Computed values

When Cu2AgSi3P3S3 [P31m] is calculated with r²SCAN, the density is 3.80 g/cm^3, the energy above the lowest-energy combination of other phases is 53 meV/atom and the crystal binding energy relative to isolated atoms is 4.00 eV atom⁻¹.
When PrNdTe2 [R-3m] is calculated with r2SCAN+rVV10, the density is 6.99 g/cm^3, the energy above the lowest-energy combination of other phases is 0 meV/atom and the electronic density of states at the Fermi level N(E_F) is 0.55 per eV per atom.
We ran r²SCAN on ZnS [No. 136] and found that its density is 3.93 g/cm^3, its energy above the lowest-energy combination of other phases is 51 meV/atom and its crystal binding energy relative to isolated atoms is 3.14 eV atom⁻¹. In the lab, ZnS (sphalerite, F-43m) shows a cohesive energy of 3.17 eV per atom. In the lab, ZnS (wurtzite, P63mc) shows a density of 4.09 g/cm³ (natural mineral).
When hexagonal perovskite MgRbH3 is calculated with r²SCAN, the density is 2.62 g/cm^3, the energy above the lowest-energy combination of other phases is -13 meV/atom and the crystal binding energy relative to isolated atoms is 2.23 eV atom⁻¹.
We ran r²SCAN on Ni3Fe4 [No. 2] and found that its density is 8.39 g/cm^3, its energy above the lowest-energy combination of other phases is 29 meV/atom, its crystal binding energy relative to isolated atoms is 4.72 eV atom⁻¹ and its electronic density of states at the Fermi level N(E_F) is 0.69 per eV per atom.
We ran r²SCAN on LiAlGe2Si5As2 [P3m1] and found that its density is 3.32 g/cm^3, its energy above the lowest-energy combination of other phases is 60 meV/atom and its crystal binding energy relative to isolated atoms is 4.00 eV atom⁻¹.
When NaBaBr3 [Pnma] is calculated with r²SCAN, the density is 4.11 g/cm^3 and the energy above the lowest-energy combination of other phases is 18 meV/atom.
When Ba2YO4 [I4/mmm] is calculated with r²SCAN, the density is 5.51 g/cm^3, the energy above the lowest-energy combination of other phases is 115 meV/atom, the crystal binding energy relative to isolated atoms is 5.69 eV atom⁻¹ and the electronic density of states at the Fermi level N(E_F) is 0.55 per eV per atom.
We ran r²SCAN on Hg2BeTe3 [Cc] and found that its density is 7.22 g/cm^3, its energy above the lowest-energy combination of other phases is 23 meV/atom and its crystal binding energy relative to isolated atoms is 2.19 eV atom⁻¹.
We ran r²SCAN on tetragonal CsN3 and found that its density is 3.32 g/cm^3, its energy above the lowest-energy combination of other phases is -14 meV/atom and its crystal binding energy relative to isolated atoms is 3.95 eV atom⁻¹. In the lab, CsN3 (I4/mcm) shows a density of 3.5 g/cm³ (approximate).
We ran r²SCAN on Sn6Cu6Pb3Sr9Sb2Se32 [No. 146] and found that its density is 5.40 g/cm^3, its energy above the lowest-energy combination of other phases is 41 meV/atom and its crystal binding energy relative to isolated atoms is 3.63 eV atom⁻¹.
When double perovskite InAgCs2F6 [No. 225] is calculated with r²SCAN, the density is 5.39 g/cm^3, the energy above the lowest-energy combination of other phases is -24 meV/atom and the crystal binding energy relative to isolated atoms is 3.83 eV atom⁻¹.
When Pb2Re2O9 [I-4] is calculated with r²SCAN, the density is 5.97 g/cm^3, the energy above the lowest-energy combination of other phases is 17 meV/atom and the crystal binding energy relative to isolated atoms is 5.21 eV atom⁻¹.
When Ti4B2C2O [No. 194] is calculated with r²SCAN, the density is 4.89 g/cm^3, the energy above the lowest-energy combination of other phases is 12 meV/atom, the crystal binding energy relative to isolated atoms is 6.92 eV atom⁻¹ and the electronic density of states at the Fermi level N(E_F) is 0.19 per eV per atom.
When NdCu2BS4 [P3121] is calculated with r²SCAN, the density is 4.89 g/cm^3 and the energy above the lowest-energy combination of other phases is -3 meV/atom.
We ran r²SCAN on KCa4(AsO4)3 [C2/c] and found that its density is 3.53 g/cm^3, its energy above the lowest-energy combination of other phases is -1 meV/atom and its crystal binding energy relative to isolated atoms is 5.02 eV atom⁻¹.
When AuNaGe2Cl6 [No. 205] is calculated with r²SCAN, the density is 3.37 g/cm^3, the energy above the lowest-energy combination of other phases is 13 meV/atom and the crystal binding energy relative to isolated atoms is 3.10 eV atom⁻¹.
We ran r2SCAN+rVV10 on InK5S4 [No. 61] and found that its density is 2.21 g/cm^3, its energy above the lowest-energy combination of other phases is 30 meV/atom and its crystal binding energy relative to isolated atoms is 3.20 eV atom⁻¹.
When AlCrVB2 [No. 63] is calculated with PBEsol, the density is 5.22 g/cm^3, the energy above the lowest-energy combination of other phases is 65 meV/atom and the electronic density of states at the Fermi level N(E_F) is 0.81 per eV per atom.
We ran r2SCAN+rVV10 on Ga3GeTe2 [No. 160] and found that its density is 5.39 g/cm^3, its energy above the lowest-energy combination of other phases is 76 meV/atom, its crystal binding energy relative to isolated atoms is 3.24 eV atom⁻¹ and its electronic density of states at the Fermi level N(E_F) is 0.24 per eV per atom.
When TaCrN2 [No. 194] is calculated with PBEsol, the density is 11.30 g/cm^3, the energy above the lowest-energy combination of other phases is 94 meV/atom and the electronic density of states at the Fermi level N(E_F) is 0.15 per eV per atom.
When V6Ti4KCsO24 [No. 148] is calculated with r2SCAN+U, the density is 3.22 g/cm^3 and the energy above the lowest-energy combination of other phases is 2 meV/atom.
When Cu3Ge [No. 194] is calculated with r²SCAN, the density is 8.86 g/cm^3, the energy above the lowest-energy combination of other phases is 14 meV/atom, the crystal binding energy relative to isolated atoms is 3.87 eV atom⁻¹ and the electronic density of states at the Fermi level N(E_F) is 0.25 per eV per atom.
When Tc2Nb2C3 [No. 12] is calculated with PBEsol, the density is 8.48 g/cm^3, the energy above the lowest-energy combination of other phases is 121 meV/atom and the electronic density of states at the Fermi level N(E_F) is 0.47 per eV per atom.
We ran r²SCAN on V2RuSi [Pma2] and found that its density is 7.53 g/cm^3, its energy above the lowest-energy combination of other phases is 21 meV/atom, its crystal binding energy relative to isolated atoms is 5.69 eV atom⁻¹ and its electronic density of states at the Fermi level N(E_F) is 0.59 per eV per atom.
We ran r²SCAN on GeSi [R-3m] and found that its density is 3.92 g/cm^3 and its crystal binding energy relative to isolated atoms is 4.26 eV atom⁻¹.
When Sn3MgSb3Te [No. 221] is calculated with r2SCAN+rVV10, the density is 6.37 g/cm^3, the energy above the lowest-energy combination of other phases is 185 meV/atom, the crystal binding energy relative to isolated atoms is 2.97 eV atom⁻¹ and the electronic density of states at the Fermi level N(E_F) is 0.51 per eV per atom.
We ran r²SCAN on Zr2CS MAX phase [P63/mmc] and found that its density is 6.06 g/cm^3, its energy above the lowest-energy combination of other phases is -55 meV/atom, its crystal binding energy relative to isolated atoms is 7.03 eV atom⁻¹ and its electronic density of states at the Fermi level N(E_F) is 0.17 per eV per atom. Experimentally, it has a density of 6.2 g/cm³.
When ThAsTe2 [Cmcm] is calculated with r2SCAN+rVV10, the density is 8.13 g/cm^3, the energy above the lowest-energy combination of other phases is 116 meV/atom, the crystal binding energy relative to isolated atoms is 4.58 eV atom⁻¹ and the electronic density of states at the Fermi level N(E_F) is 0.29 per eV per atom.
When Pb4O7 [No. 227] is calculated with r²SCAN, the density is 9.68 g/cm^3, the energy above the lowest-energy combination of other phases is 88 meV/atom, the crystal binding energy relative to isolated atoms is 3.74 eV atom⁻¹ and the electronic density of states at the Fermi level N(E_F) is 0.18 per eV per atom.
We ran r²SCAN on Nb6InS8 [No. 147] and found that its density is 5.60 g/cm^3, its energy above the lowest-energy combination of other phases is 0 meV/atom, its crystal binding energy relative to isolated atoms is 5.51 eV atom⁻¹ and its electronic density of states at the Fermi level N(E_F) is 0.19 per eV per atom.
When Be2Al [Fd-3m] is calculated with r²SCAN, the density is 2.41 g/cm^3, the energy above the lowest-energy combination of other phases is 67 meV/atom, the crystal binding energy relative to isolated atoms is 3.67 eV atom⁻¹ and the electronic density of states at the Fermi level N(E_F) is 0.28 per eV per atom.